PET-MAD-S 1.6 (machine-learned potential) predicts that LuCuCdAs2 (P3m1, no. 156) has a bulk elastic modulus of 66 GPa.
SevenNet-0 (machine-learned potential) predicts that Y3PdNiCuGa3 (P-6, no. 174) (remark: doubtful: it relaxed to a cell whose proportions differ from the given one's by over 8%) has a bulk elastic modulus of 90 GPa.